When Ni12Pt2MoCr (space group Cmmm) is calculated with PBEsol+DMFT, the largest lasting magnetic moment of any d shell in the paramagnetic regime is 2.400 μB, the maximum equal-time d-shell moment is 3.034 μB and the mass enhancement m*/m is 2.322. We ran PBEsol+DMFT on Fe2MgB2 (space group I4/mmm) and found that its largest lasting magnetic moment of any d shell in the paramagnetic regime is 0.731 μB, its maximum equal-time d-shell moment is 1.837 μB and its mass enhancement m*/m is 1.936. When AlCu2Co3 (space group C2/m) is calculated with PBEsol+DMFT, the largest lasting magnetic moment of any d shell in the paramagnetic regime is 0.877 μB, the maximum equal-time d-shell moment is 1.610 μB and the mass enhancement m*/m is 2.278. When MnCu2SiSSe3 (space group Cm) is calculated with PBEsol+DMFT, the largest lasting magnetic moment of any d shell in the paramagnetic regime is 4.797 μB and the maximum equal-time d-shell moment is 4.819 μB. When V2Co4PtGeSi4 (space group I4mm) (at 10 GPa) is calculated with PBEsol+DMFT, the largest lasting magnetic moment of any d shell in the paramagnetic regime is 0.356 μB, the maximum equal-time d-shell moment is 1.853 μB and the mass enhancement m*/m is 1.384. When FeSeO (space group P2_1/c) (ε_biax = -2.4% in the (100) plane) is calculated with PBEsol+DMFT, the largest lasting magnetic moment of any d shell in the paramagnetic regime is 0.068 μB and the maximum equal-time d-shell moment is 1.335 μB. We ran PBEsol+DMFT on MnNi5Cu6 (space group Immm) and found that its largest lasting magnetic moment of any d shell in the paramagnetic regime is 3.602 μB and its maximum equal-time d-shell moment is 3.736 μB. When CoAgRu (space group P3m1) is calculated with PBEsol+DMFT, the largest lasting magnetic moment of any d shell in the paramagnetic regime is 1.536 μB, the maximum equal-time d-shell moment is 1.832 μB and the mass enhancement m*/m is 3.250. We ran PBEsol+DMFT on MoW2NbS8 (space group Pmm2) (applied [001]–[100] shear of +2.4%) and found that its largest lasting magnetic moment of any d shell in the paramagnetic regime is 0.143 μB, its maximum equal-time d-shell moment is 1.739 μB and its mass enhancement m*/m is 1.087. We ran PBEsol+DMFT on Ga4FeSc2Ge2 (space group I4/mmm) and found that its largest lasting magnetic moment of any d shell in the paramagnetic regime is 0.242 μB, its maximum equal-time d-shell moment is 1.680 μB and its mass enhancement m*/m is 1.145. We ran PBEsol+DMFT on PdRhO2 delafossite and found that its largest lasting magnetic moment of any d shell in the paramagnetic regime is 0.090 μB, its maximum equal-time d-shell moment is 1.033 μB and its mass enhancement m*/m is 1.275. When VCaSe3 (space group Pnma) is calculated with PBEsol+DMFT, the largest lasting magnetic moment of any d shell in the paramagnetic regime is 1.158 μB, the maximum equal-time d-shell moment is 2.066 μB and the mass enhancement m*/m is 2.142. When CuPdPtV (space group F-43m) is calculated with PBEsol+DMFT, the largest lasting magnetic moment of any d shell in the paramagnetic regime is 1.063 μB, the maximum equal-time d-shell moment is 2.134 μB and the mass enhancement m*/m is 1.675. When FeB2 (space group P6/mmm) (on the lattice of AlB2) is calculated with PBEsol+DMFT, the largest lasting magnetic moment of any d shell in the paramagnetic regime is 1.393 μB, the maximum equal-time d-shell moment is 2.154 μB and the mass enhancement m*/m is 2.744. We ran PBEsol+DMFT on CoRu5Mn2 (space group P3m1) and found that its largest lasting magnetic moment of any d shell in the paramagnetic regime is 3.265 μB and its maximum equal-time d-shell moment is 3.514 μB. We ran PBEsol+DMFT on BaYMn4P4 (space group P4/mmm) (at 4.5 GPa) and found that its largest lasting magnetic moment of any d shell in the paramagnetic regime is 1.113 μB, its maximum equal-time d-shell moment is 2.175 μB and its mass enhancement m*/m is 2.528. When FeAl5V2 (space group Cmmm) (at 2.5 GPa) is calculated with PBEsol+DMFT, the largest lasting magnetic moment of any d shell in the paramagnetic regime is 2.109 μB and the maximum equal-time d-shell moment is 2.456 μB. When NiAs-type NbS (space group P6_3/mmc) is calculated with PBEsol+DMFT, the largest lasting magnetic moment of any d shell in the paramagnetic regime is 0.152 μB, the maximum equal-time d-shell moment is 1.693 μB and the mass enhancement m*/m is 1.124. We ran PBEsol+DMFT on Pb3Fe2O4Cl2 (space group I4/mmm) and found that its largest lasting magnetic moment of any d shell in the paramagnetic regime is 3.816 μB and its maximum equal-time d-shell moment is 3.856 μB. When SnNbZr2S8 (space group P2/m) is calculated with PBEsol+DMFT, the largest lasting magnetic moment of any d shell in the paramagnetic regime is 0.219 μB, the maximum equal-time d-shell moment is 1.669 μB and the mass enhancement m*/m is 1.101. When A15 AlNb3 is calculated with PBEsol+DMFT, the largest lasting magnetic moment of any d shell in the paramagnetic regime is 0.194 μB, the maximum equal-time d-shell moment is 1.744 μB and the mass enhancement m*/m is 1.137. When NiMn4C2As (space group P-6m2) (+1.6% (11-20) biaxial strain, out-of-plane dimension fixed) is calculated with PBEsol+DMFT, the largest lasting magnetic moment of any d shell in the paramagnetic regime is 2.004 μB and the maximum equal-time d-shell moment is 2.636 μB. When AlCo2Ta (space group Fm-3m) (ε_biax = +2% in the (110) plane) is calculated with PBEsol+DMFT, the largest lasting magnetic moment of any d shell in the paramagnetic regime is 0.501 μB, the maximum equal-time d-shell moment is 1.461 μB and the mass enhancement m*/m is 1.891. We ran PBEsol+DMFT on GaZnCo4N2 (space group P-6m2) and found that its largest lasting magnetic moment of any d shell in the paramagnetic regime is 0.119 μB, its maximum equal-time d-shell moment is 1.451 μB and its mass enhancement m*/m is 1.350. When RuCoLaBaO6 (space group I-4) is calculated with PBEsol+DMFT, the largest lasting magnetic moment of any d shell in the paramagnetic regime is 2.738 μB and the maximum equal-time d-shell moment is 2.789 μB. We ran PBEsol+DMFT on Al9CoRuTa (space group R3) and found that its largest lasting magnetic moment of any d shell in the paramagnetic regime is 0.783 μB, its maximum equal-time d-shell moment is 1.491 μB and its mass enhancement m*/m is 1.819. When Cu3SrGe4O12 (space group Im-3) (ε_biax = -1% in the (001) plane) is calculated with PBEsol+DMFT, the largest lasting magnetic moment of any d shell in the paramagnetic regime is 0.870 μB and the maximum equal-time d-shell moment is 0.944 μB. We ran PBEsol+DMFT on Ti3S3Se2Te (space group P3m1) and found that its largest lasting magnetic moment of any d shell in the paramagnetic regime is 0.087 μB, its maximum equal-time d-shell moment is 1.517 μB and its mass enhancement m*/m is 1.084. When Ta4TiNbFe2 (space group P4/mmm) is calculated with PBEsol+DMFT, the largest lasting magnetic moment of any d shell in the paramagnetic regime is 0.410 μB, the maximum equal-time d-shell moment is 1.778 μB and the mass enhancement m*/m is 1.398. We ran PBEsol+DMFT on CuNd2O4 (space group I4/mmm) (at 4.5 GPa) and found that its largest lasting magnetic moment of any d shell in the paramagnetic regime is 0.176 μB, its maximum equal-time d-shell moment is 0.766 μB and its mass enhancement m*/m is 1.692. When V2TiCN2 (space group I4/mmm) is calculated with PBEsol+DMFT, the largest lasting magnetic moment of any d shell in the paramagnetic regime is 0.370 μB, the maximum equal-time d-shell moment is 1.776 μB and the mass enhancement m*/m is 1.463. When La3Ni2S6 (space group I4/mmm) (-1.2% biaxial strain in the (001) plane) is calculated with PBEsol+DMFT, the largest lasting magnetic moment of any d shell in the paramagnetic regime is 0.406 μB, the maximum equal-time d-shell moment is 1.039 μB and the mass enhancement m*/m is 1.846.